We ran derived from the RPA on the spins' coupling (on r2SCAN+U's orbitals) on Mg5V3O8 in Amm2 and found that its E_FM − E_AFM for the lowest antiparallel configuration (RPA) is 198 meV per magnetic atom.
We ran derived from the RPA on the spins' coupling (on r2SCAN+U's orbitals) on Tm2CuO4 in I4/mmm and found that its E_FM − E_AFM for the lowest antiparallel configuration (RPA) is 252 meV per magnetic atom.
When Cu(C10H10N4)(NO3)2 in P-1 is calculated with derived from the RPA on the spins' coupling (on r2SCAN+U's orbitals) (remark: too small to rank the orders), the E_FM − E_AFM for the lowest antiparallel configuration (RPA) is 0.0 meV per magnetic atom.
When Al2VO4 in P4_122 is calculated with derived from the RPA on the spins' coupling (on r2SCAN+U's orbitals), the E_FM − E_AFM for the lowest antiparallel configuration (RPA) is 241 meV per magnetic atom.
We ran derived from the RPA on the spins' coupling (on r2SCAN+U's orbitals) on CaCuO2 in Cmcm and found that its E_FM − E_AFM for the lowest antiparallel configuration (RPA) is 134 meV per magnetic atom.
When AlCr7O12 in R3 is calculated with derived from the RPA on the spins' coupling (on r2SCAN+U's orbitals), the E_FM − E_AFM for the lowest antiparallel configuration (RPA) is 49 meV per magnetic atom.
When RbFeO2 in Cc is calculated with derived from the RPA on the spins' coupling (on r2SCAN+U's orbitals), the E_FM − E_AFM for the lowest antiparallel configuration (RPA) is 328 meV per magnetic atom.
When MnTcO3 in R3c is calculated with derived from the RPA on the spins' coupling (on r2SCAN+U's orbitals), the E_FM − E_AFM for the lowest antiparallel configuration (RPA) is 148 meV per magnetic atom.
When FeMoCl6 in P-31m is calculated with derived from the RPA on the spins' coupling (on r2SCAN+U's orbitals), the E_FM − E_AFM for the lowest antiparallel configuration (RPA) is 128 meV per magnetic atom.
We ran derived from the RPA on the spins' coupling (on r2SCAN+U's orbitals) on Fe3O3(OH)3·H2O in P2_1 and found that its E_FM − E_AFM for the lowest antiparallel configuration (RPA) is 168 meV per magnetic atom.
When BaCoF4 in Cmc2_1 is calculated with derived from the RPA on the spins' coupling (on r2SCAN+U's orbitals), the E_FM − E_AFM for the lowest antiparallel configuration (RPA) is 16 meV per magnetic atom.
We ran the RPA on the spins' coupling on BiMo2O7(O3) in P2_1/m (remark: too small to rank the orders) and found that its E_FM − E_AFM for the lowest antiparallel configuration (RPA) is 0.0 meV per magnetic atom.
When VPS3 in R-3 is calculated with derived from the RPA on the spins' coupling (on r2SCAN+U's orbitals), the E_FM − E_AFM for the lowest antiparallel configuration (RPA) is 181 meV per magnetic atom.
We ran derived from the RPA on the spins' coupling (on r2SCAN+U's orbitals) on Ni2Mo2Cl11 in P-1 and found that its E_FM − E_AFM for the lowest antiparallel configuration (RPA) is 76 meV per magnetic atom.
When V2SiO4 in Imma is calculated with derived from the RPA on the spins' coupling (on r2SCAN+U's orbitals), the E_FM − E_AFM for the lowest antiparallel configuration (RPA) is 244 meV per magnetic atom.
We ran derived from the RPA on the spins' coupling (on r2SCAN+U's orbitals) on Al3CrO6 in R3 (remark: too small to rank the orders) and found that its E_FM − E_AFM for the lowest antiparallel configuration (RPA) is 2 meV per magnetic atom.
When Ba2BiFeO6 in Fm-3m is calculated with derived from the RPA on the spins' coupling (on r2SCAN+U's orbitals), the E_FM − E_AFM for the lowest antiparallel configuration (RPA) is 97 meV per magnetic atom.
When Ni16O15(OH)2 in P-3m1 is calculated with derived from the RPA on the spins' coupling (on r2SCAN+U's orbitals), the E_FM − E_AFM for the lowest antiparallel configuration (RPA) is 106 meV per magnetic atom.